First-principles data

Compound  Space group  System  Theory  Remark  Result
Nb2W2Mo  Cm  +1.5% biaxial strain in the (001) plane  GGA-PBEsol  -  density of states within about 0.2 eV of the Fermi energy 0.514 states/eV per atom; total energy per atom referenced to zero strain 8.346 meV/atom; mean in-plane stress σ∥ (positive = tensile) 5.664 GPa
Cu4SbAs  P4mm  uniaxial [100] strain of +1%  AM05  -  density of states within about 0.2 eV of the Fermi energy 0.307 states/eV per atom
Ta2Nb2CN3  Cm  -  GGA-PBE  -  density of states within about 0.2 eV of the Fermi energy 0.334 states/eV per atom
Mn2PF  R-3m  using the Ni2PF cell parameters  GGA-PBEsol  -  density of states within about 0.2 eV of the Fermi energy 0.892 states/eV per atom; mean carrier speed at the Fermi energy 1.983 10⁵ m/s; spin polarization ratio near the Fermi energy -40.29 %; max. atomic spin moment ms 2.589 Bohr magnetons
Pb2TiTaO6  P4/mmm  under uniaxial strain of +1.6% in the [110] direction, other dimensions fixed  LDA  -  density of states within about 0.2 eV of the Fermi energy 0.277 states/eV per atom; total energy per atom referenced to zero strain 2.894 meV/atom; uniaxial stress σ (positive in tension) 4.627 GPa
InGaAl2Se6  R3  -  PBE+D3(BJ)  doubtful  density of states within about 0.2 eV of the Fermi energy 0.012 states/eV per atom
HfZr2CN2  P3m1  -  r²SCAN  -  density of states within about 0.2 eV of the Fermi energy 0.278 states/eV per atom
CoPtPdNi  Pmmm  -  RPBE  -  density of states within about 0.2 eV of the Fermi energy 1.314 states/eV per atom; mean carrier speed at the Fermi energy 2.823 10⁵ m/s; spin polarization ratio near the Fermi energy -69.51 %; max. atomic spin moment ms 1.923 Bohr magnetons
Ni6In2BiSb  Pmm2  ε_biax = +0.5% in the (100) plane  GGA-PBEsol  -  density of states within about 0.2 eV of the Fermi energy 0.586 states/eV per atom; total energy per atom referenced to zero strain 0.485 meV/atom; mean in-plane stress σ∥ (positive = tensile) 0.930 GPa
Na6CSe  P-6m2  using the Na6CTe cell parameters  LDA  -  density of states within about 0.2 eV of the Fermi energy 0.223 states/eV per atom
TaSiC2  P3m1  +1.5% biaxial strain in the (0001) plane  GGA-PBE  -  density of states within about 0.2 eV of the Fermi energy 0.198 states/eV per atom; total energy per atom referenced to zero strain 6.693 meV/atom; mean in-plane stress σ∥ (positive = tensile) 5.754 GPa
MnFeO2  I41/amd  -  r2SCAN+rVV10  -  density of states within about 0.2 eV of the Fermi energy 0.479 states/eV per atom; spin polarization ratio near the Fermi energy -72.89 %; max. atomic spin moment ms 4.449 Bohr magnetons